grain boundary diffusion of N along the Σ5 (210)[001] symmetric tilt grain boundary in fcc Au by RPBE (remark: the same calculation in r2SCAN missed its lab check) -> segregation energy from the energetically most favorable site in bulk gold (negative if exothermic) -0.52 eV